First-principles data

Formula & Symmetry & Method & Result \\
\hline
Br$_6$CsKPu & P$\bar{3}$1c, trigonal & r²SCAN+rVV10 & in-plane (ab) hole effective mass 11 m₀; m$_h$* along c 3.6 m₀ \\
NiPSn & P2$_1$/c, monoclinic & DFT-r2SCAN & heat of formation -0.29 eV/atom \\
AlFeGa & Pmmm, orthorhombic & DFT-r2SCAN & average Bader charge of Fe -1.29 e; average Bader charge of Ga -0.03 e; average Bader charge of Al 1.32 e \\
Ba$_2$Cs$_2$O$_6$Te & C2/m, monoclinic & DFT-r2SCAN & atomic volume 22.4 Å3/atom \\
Cr$_2$P$_3$ & C2/m, monoclinic & DFT-r2SCAN & density of electronic states at ε$_F$ 0.18 per eV per atom \\
Fe$_2$I$_8$Mn & C2/m, monoclinic & DFT-HSE06 & largest absolute integrated magnetization in any Mn atomic sphere 4.58 μ_B; largest absolute integrated magnetization in any Fe atomic sphere 3.84 μ_B; largest absolute integrated magnetization in any I atomic sphere 0.15 μ_B \\
CaGe$_6$Na$_2$O$_{14}$ & C2, monoclinic & DFT-r2SCAN & calculated energy band gap 3.63 eV \\
Ca$_2$Ge$_2$InPd$_5$ & P4/mbm, tetragonal & DFT-r2SCAN & reflectivity (450 nm) 47 %; reflectivity (550 nm) 50 %; reflectivity (633 nm) 61 %; reflectivity (650 nm) 62 % \\
Ge$_2$RhSc$_2$ & P4/mbm, tetragonal & DFT-r2SCAN & interband part of Im ε(ω) at a photon energy of 3 eV 12; interband part of Im ε(ω) at a photon energy of 5 eV 9.8 \\
La3SnO6 & R-3 & DFT-r2SCAN & B/G 3.05; longitudinal wave velocity 5.28 km s⁻¹; transverse speed of sound 2.52 km s⁻¹; average sound velocity 2.84 km s⁻¹; Debye characteristic temperature 325 K; minimum lattice thermal conductivity κ$_{min}$ 0.85 W/(m·K) \\
AcF$_{12}$K$_2$Zn$_3$ & R$\bar{3}$m, rhombohedral & DFT-r2SCAN & J$_s$ 0.043 T; spin polarisation at the Fermi level -100 % \\
Ag$_2$LaRh & I4/mmm, tetragonal & DFT-r2SCAN & color coordinate L* 76; CIELAB red-green coordinate a* -3; CIELAB yellow-blue coordinate b* -1; chroma C* 3 \\
Nb4Pd4Pt3 & C2/m & DFT-r2SCAN & density of electronic states at ε$_F$ 0.55 per eV per atom \\
Hf2InSb3 & P-4m2 & DFT-r2SCAN & number of electrons in occupied 5d states per Hf atom 3.1; band center ε_5d − E$_F$ of occupied Hf states -2.18 eV; number of electrons in occupied 5s states per In atom 1.1; band center ε_5s − E$_F$ of occupied In states -6.06 eV; number of electrons in occupied 5p states per In atom 2.2; number of electrons in occupied 5s states per Sb atom 1.5 \\
Cl$_6$KMgRu & P312, trigonal & r²SCAN+rVV10 & absolute value of eQV_zz/h at the magnesium nucleus 1.09 MHz; highest-frequency Mg NQR line 0.311 MHz; electric field gradient V$_{zz}$ at Ru 17.0 ×10²¹ V/m²; asymmetry parameter η of the Ru EFG tensor 0.69; absolute value of eQV_zz/h at the ruthenium nucleus 189 MHz; highest-frequency Ru NQR line 52.6 MHz \\
Sc6Ge2AsTe3 & C2/m & DFT-r2SCAN & average volume of scandium atoms by Bader partitioning 11.9 Å³; average volume of germanium atoms by Bader partitioning 32.1 Å³; average volume of arsenic atoms by Bader partitioning 31.6 Å³; average volume of tellurium atoms by Bader partitioning 37.2 Å³ \\
O$_6$Si$_2$V & Pbca, orthorhombic & r²SCAN+U shifted to the HSE06 gap & optical absorption edge at 1 μm⁻¹ (direct transitions only) 2.79 eV; calculated onset–gap separation (E$_{onset}$ − E$_{gap}$) 0.01 eV; optical absorption edge at 10 μm⁻¹ (direct transitions only) 4.49 eV; α$_{dir}$(589 nm) 0.00 per μm; maximum theoretical PV efficiency for a 0.5-micrometer-thick absorber (direct absorption only) 6.1 % \\
Hf$_5$OSn$_3$ & P6$_3$/mcm, hexagonal & DFT-r2SCAN & Hf-5d N(E$_F$) per eV per Hf atom 0.73; Sn-5s N(E$_F$) per eV per Sn atom 0.007; Sn-5p N(E$_F$) per eV per Sn atom 0.094; O-2p N(E$_F$) per eV per O atom 0.10 \\
LiMnNaO$_3$ & C2/m, monoclinic & r²SCAN+U & d$_{NN}$(Mn–O) 1.91 Å; d$_{NN}$(Li–O) 2.03 Å; d$_{NN}$(Na–O) 2.26 Å \\
Cu2SeS & I-42d & DFT-r2SCAN & interband part of Im ε(ω) at a photon energy of 0.5 eV 28; interband part of Im ε(ω) at a photon energy of 0.75 eV 18; interband part of Im ε(ω) at a photon energy of 1 eV 5.8; interband part of Im ε(ω) at a photon energy of 1.25 eV 3.0; interband part of Im ε(ω) at a photon energy of 1.5 eV 1.7; interband part of Im ε(ω) at a photon energy of 2 eV 0.86 \\
Ca$_3$In$_2$Ni$_4$ & C2/m, monoclinic & DFT-r2SCAN & color coordinate L* 78; CIELAB red-green coordinate a* 2; CIELAB yellow-blue coordinate b* 1; chroma C* 2 \\
Al$_2$Ca$_3$Sn$_3$ & Pnma, orthorhombic & DFT-r2SCAN & plasma energy ħω_p 0.98 eV; rms Fermi velocity ⟨v_F²⟩^(1/2) 4.12 ×10⁵ m/s; ρ$_0$ × λ 222 ×10⁻¹⁶ Ω m²; plasma frequency along the direction where it is lowest 0.60 eV; plasma frequency along the direction where it is highest 1.22 eV; ρλ product along the best axis 152 ×10⁻¹⁶ Ω m² \\
FeGe$_2$O$_4$ & Imma, orthorhombic & DFT-HSE06 & calculated energy band gap 1.69 eV \\
AlIn$_5$ & I4/mcm, tetragonal & DFT-r2SCAN & average Bader charge of In -0.04 e; average Bader charge of Al 0.19 e \\